DFT results

| crystal | space group | case | theory | remark | result | lab value |
|---|---|---|---|---|---|---|
| La3YO | No. 221 | at p = 2 GPa | PBEsol | - | lowest optical phonon at the zone centre (negative if imaginary) 90.33 cm⁻¹ | - |
| PdNi3Ge2 | No. 99 | - | HSE06 | doubtful: it includes the strain energy of another functional's geometry | formation energy -0.42 eV per atom | - |
| SnTiSe2Te2 | P3m1 | - | OFR2 | - | density of states within about 0.2 eV of the Fermi level 0.302 states/eV per atom | - |
| Co3PtSi4 | No. 146 | - | PET-OMat-S (machine-learned potential) | - | bulk modulus 207 GPa | - |
| B2 MgLa | - | - | AM05 | - | density of states within about 0.2 eV of the Fermi level 1.022 states/eV per atom; mean Fermi velocity 3.650 10⁵ m/s; Drude plasma energy (mean over directions) 3.733 eV; resistivity times mean free path, ρλ (mean over directions) 14.79 10⁻¹⁶ Ω m² | - |
| GaAl2N3 | No. 129 | ε_biax = +1.2% in the (110) plane | r2SCAN | - | strain normal to the (110) plane -0.982 % | - |
| HfSn3S6Se2 | C2/m | - | HSE06 | - | calculated band gap 1.19 eV | - |
| C | Fd-3m | - | rev-vdW-DF2 | - | mean lattice thermal conductivity at 300 K 2206 W/(m K); mean lattice thermal conductivity at 300 K with a single isotope of each element 3077 W/(m K) | thermal conductivity 2000 W/(m K) (diamond) |
| ZrTiSi | I4/mmm | - | PET-OMat-S (machine-learned potential) | - | shear modulus (Hill average) 65.34 GPa; Young's modulus (Hill average) 167.0 GPa; elastic constant C11 174.0 GPa; elastic constant C12 116.8 GPa; elastic constant C13 74.36 GPa; elastic constant C33 249.2 GPa | - |
| In2Si2TeS5 | No. 8 | - | BEEF-vdW | - | volume 25.7 Å³ per atom | - |
| MgAlSiN3 | No. 4 | - | PBEsol | without LO-TO splitting | highest zone-center phonon 884 cm⁻¹ | - |
| Sn4ZrS4Se6 | No. 156 | - | PET-OMAD-S+D3(BJ) (machine-learned potential) | - | elastic constant C44 15.79 GPa; Poisson's ratio (Hill average) 0.267 | - |